Simulation summary

* RhCu3 in P-6m2: PBEsol formation energy 0.1 eV per atom